BaPtSi (#14) by r2SCAN -> Re ε_r at 633 nm wavelength -0.47, imaginary part of the dielectric function at 633 nm 12